Simulation summary

crystal & symmetry & case & functional & remark & result \\
\hline
Si & Fd3̄m & tensile axis [100], superimposed isotropic tension held at 2 GPa, remaining stresses relaxed, with the hydrostatically expanded crystal as the stress and strain reference & DFT (r2SCAN) & not checked against measurements & ideal tensile strength (first peak of the true stress) 28.8 GPa; engineering tensile strain at the peak stress 27.5 % \\
GaAs & F4̄3m & ordered alloy formed by replacing 1 out of every 8 Ga atoms with Ge, Ga₇GeAs₈ (F4̄3m), uncharged cell, stretched in the [111] direction with all other strains free to relax & HSE06 on r2SCAN geometries & not checked against measurements; earlier instabilities weren't tested & ideal tensile strength (estimated at r2SCAN's peak strain) 11.7 GPa \\
Mo & Im3̄m & stretched along [221], otherwise unconstrained & DFT (r2SCAN) & this method missed its lab check; in r2SCAN an instability sets in before the peak & ideal tensile strength (first peak of the true stress) 34.2 GPa; ratio of the ideal strength to the Young's modulus 0.122 \\
W & Im-3m & in tension along [110], other stresses relaxed & DFT (PBEsol) & the same calculation in r2SCAN missed its lab check; in r2SCAN an instability sets in before the peak & ideal tensile strength (first peak of the true stress) 53.3 GPa \\
AlN & P63mc & ordered alloy with Cd on 1 of 8 Al sites, wurtzite structure, neutral Al7CdN8 cell of symmetry P3m1, in tension along [0001], other stresses relaxed & DFT (PBEsol) & not checked against measurements; earlier instabilities weren't tested; the crystal gives way abruptly & ideal tensile strength (first peak of the true stress) 33.5 GPa; engineering tensile strain at the peak stress 14.4 % \\